First-principles data

We ran DD-r2SCAN + one-dimensional multiphonon theory with HSE06 coupling on a defect pair of a Sc atom occupying a Ga lattice site and a F atom occupying a N lattice site in gallium mononitride (total magnetization (μB): 1 for q = +1, 0 for q = 0) (remark: one charge is never the lowest (negative U); it has rearranged away from the named sites; near or past the s-wave limit, so it only shows fast capture; such values missed their lab check badly, and real capture can be far faster) and found that its electron-capture cross section of the +1 charge state at 300 K, direct multiphonon process is 1.9e-12 cm². When a defect pair of a P atom occupying a Si lattice site and a P atom occupying a C lattice site in 4H-carborundum (at the h site of C and the k site of Si, spin moment 1 μB in charge state +1 and 0 μB in charge state 0) is calculated with r2SCAN + one-dimensional multiphonon theory with HSE06 coupling (remark: one charge is never the lowest (negative U); near or past the s-wave limit, so it only shows fast capture; such values missed their lab check badly, and real capture can be far faster), the electron-capture cross section of the +1 charge state at 300 K, direct multiphonon process is 2.5e-13 cm². When a defect pair of a Ga monovacancy and a N atom occupying an O lattice site in monoclinic gallium sesquioxide (4 O around the Ga site (mean 1.84 Å) and 3 Ga around the O site (mean 1.87 Å), M = 1 μ_B for charge -1, 0 μ_B for charge -2, charge -1 in its metastable form) is calculated with HISS + one-dimensional multiphonon theory with HSE06 coupling (remark: one charge is never the lowest (negative U); such values missed their lab check badly, and real capture can be far faster), the electron-capture cross section of the -1 charge state at 300 K, direct multiphonon process is 1.4e-17 cm².